DFT results

Within r²SCAN+rVV10, non-polar orthorhombic (Pbcn) HfO2 with Mg on 3.12% of the cation sites and compensating vacancies on 1.56% of the O sites (clamped to the polar phase's (001) plane at -2% biaxial strain, in its own lowest orientation, one quasi-random Hf31MgO63 cell) is found to have a mean Bader charge of Mg of 1.76 e, a mean Bader charge of Hf of 2.73 e and a mean Bader charge of O of -1.37 e.